{"formula": "KSrRhF6", "sg": "P312", "xc": "HSE06 hybrid DFT", "formation energy [eV per atom]": -2.8}
{"formula": "TaSnSSe3", "sg": "P3m1", "xc": "HSE06+D3(BJ)", "formation energy [eV per atom]": -0.6}
{"formula": "Zr2CN4", "sg": "P-3m1", "xc": "optB88-vdW", "formation energy [eV per atom]": -1.4}
{"formula": "Ru-Al-Ni compound Ru3AlNi2", "sg": "P3m1", "xc": "RPA@PBEsol", "remark": "doubtful: it includes the strain energy of another functional's geometry", "formation energy [eV per atom]": -0.1}
{"formula": "lead carbide Pb2C", "sg": "I-4m2", "xc": "HSE06 hybrid DFT", "formation energy [eV per atom]": 1.1}
{"formula": "Sc4InYN6", "sg": "C2/m", "xc": "r2SCAN meta-GGA", "formation energy [eV per atom]": -1.7}
{"formula": "ZrNbCN", "sg": "Pmm2", "xc": "r²SCAN+D3(BJ)-ATM+SOC", "formation energy [eV per atom]": -1.2}
{"formula": "scandium oxide Sc2O", "sg": "P63mc", "xc": "DFT-LDA", "formation energy [eV per atom]": -2.3}
{"formula": "Cd2ZnSeTe2", "sg": "C222", "xc": "optPBE-vdW", "formation energy [eV per atom]": -0.4}
{"formula": "Ti-Mo-Au compound Ti2MoAu", "sg": "Ama2", "xc": "r²SCAN+SOC", "remark": "doubtful: it includes the strain energy of another functional's geometry", "formation energy [eV per atom]": -0.3}
{"formula": "Ni-Ag compound Ni7Ag", "sg": "Fm-3m", "xc": "OFR2", "formation energy [eV per atom]": 0.2}
{"formula": "HfTaCoNi", "sg": "Amm2", "xc": "DFT (PBEsol)", "formation energy [eV per atom]": -0.4}